First-principles data

NiCp2 adsorbed on Si(100)-(2×1), with one OH and one H on each dimer, and every OH on the same side of the row, coverage 0.85 per nm², reacted: 2 of its C on 1 Si, inserted into a surface bond, and in the adsorbate 2 Ni-C bonds opened, and in the surface 1 Si-Si bond opened by rev-vdW-DF2//r2SCAN+rVV10 (remark: not checked against measurements; other products may be lower) => reactive chemisorption energy, gas-phase reference (negative = exothermic) -1.14 eV